Simulation summary

| formula | symmetry | functional | remark | calculated bandgap energy [eV] |
|---|---|---|---|---|
| Nd3S2Br5 | Pnma | r2SCAN+rVV10 | 4f levels left out | 3.3 |
| TaSn15Te16 | R3m, no. 160 | r2SCANh | - | 0.3 |